We ran r2SCAN meta-GGA on KLaZnS3 [#62] and found that its mean Bader basin volume (K) is 20.4 Å³, its mean Bader basin volume (La) is 21.2 Å³, its mean Bader basin volume (Zn) is 13.0 Å³ and its mean Bader basin volume (S) is 30.4 Å³.

We ran r2SCAN meta-GGA on IrAl3 [#136] and found that its states at the Fermi level per eV per atom of its element (Ir 5d) is 0.070 and its states at the Fermi level per eV per atom of its element (Al 3p) is 0.044.

When Cs3Sn2(SO4)2Cl3 [C2/m] is calculated with r2SCAN meta-GGA, the gap slope with pressure is -79.6 meV/GPa, the calculated gap slope with log volume is 1.49 eV, the calculated least direct gap slope with log volume is 1.49 eV and the hydrostatic bulk modulus is 18.8 GPa.

When sodium tetraiodoaluminate [#62] is calculated with r2SCAN+rVV10, the quadrupole coupling size (Al) is 1.85 MHz and the highest NQR line (Al) is 0.491 MHz.

We ran r2SCAN meta-GGA on Sc2Rh5Sb [Pbam] and found that its states at the Fermi level is 0.53 per eV per atom.

When PdF2-type NiF2 [Pa-3] is calculated with r2SCAN+U, the bulk modulus is 140 GPa. When NiF2 (rutile, P42/mnm) is measured, the bulk modulus is 120.71 GPa (300 K, adiabatic, Hill average from single-crystal elastic constants, ultrasonic pulse).

When K3Ra2AmO6 [C2/m] is calculated with r2SCAN meta-GGA, the formation energy is -2.28 eV per atom.

We ran r2SCAN+rVV10 on 121Sb Mössbauer spectroscopy of RbNaTlSb [#160] and found that its isomer shift against InSb (Sb) is 0.22 mm/s, its quadrupole coupling (Sb) is 2.21 mm/s, its field gradient Vzz (Sb) is -5.04 ×10²¹ V/m² and its field gradient's asymmetry (Sb) is 0.00.